Computed values

Task: estimate the DFT (LDA) result for a bilayer of GaSe-type Ga2SSe (Se-Ga-Ga-S from the bottom) on HfS2 in AbC AccA stacking (stacking listed bottom to top, anions in uppercase, layers strained to a common in-plane lattice constant) (remark: not checked against measurements).
Answer: interlayer separation measured between the facing planes of atoms 2.955 angstrom, Δφ (electrostatic potential in vacuum, above minus below) -124.5 mV, interlayer shear mode (SM) frequency for rigid layers 16.0 cm^-1 and interlayer breathing mode of rigid layers 32.1 cm^-1

Q: What does r2SCAN+rVV10 give for an antiparallel bilayer of boron phosphide in Ab Ba stacking (sites lettered from the bottom, anions in capitals)?
A: The interlayer separation measured between the facing planes of atoms is 4.034 angstrom and the interlayer breathing mode of rigid layers is 59.0 cm^-1.

Q: What does optB86b-vdW give for a bilayer of HfSSe (Se-Hf-S from the bottom) on HfSe2 in AbC AcB stacking (sites lettered from the bottom, anions in capitals, strained to a common lattice) (remark: not checked against measurements; sensitive to the choice of valence shells)?
A: The interlayer separation measured between the facing planes of atoms is 3.113 angstrom.

Task: estimate the optB86b-vdW result for a bilayer of HfSSe (S-Hf-Se from the bottom) in AbC AcB stacking (sites lettered from the bottom, anions in capitals) (remark: not checked against measurements; sensitive to the choice of valence shells).
Answer: interlayer separation measured between the facing planes of atoms 3.088 angstrom

Task: estimate the DFT (LDA) result for the SeMoS/SMoSe bilayer of Janus MoSSe in the AbA BcB configuration (layers pressed together at 4 GPa, registry given from bottom to top, anions as capital letters) (remark: not checked against measurements).
Answer: interlayer separation measured between the facing planes of atoms 2.564 angstrom, Δφ (electrostatic potential in vacuum, above minus below) -153.6 mV, interlayer shear mode (SM) frequency for rigid layers 33.6 cm^-1, interlayer breathing mode of rigid layers 55.8 cm^-1, splitting between the two highest valence bands at K 165 meV and V_top − V_bottom (mean electrostatic potential at each layer's atoms) -149.4 mV